Calculated properties

OsSi (space group Pm-3m) by WC → mean density of states in a window of roughly ±0.4 eV centred on EF 0.159 states/eV per atom